Calculated properties

orthorhombic V$_3$GeN [Cmcm, orthorhombic], point defect B$_{N}$, 1 of 6 replaced
functional: LDA
remark: doubtful: it includes the strain energy of another functional's geometry
substitutional energy: 2.73 eV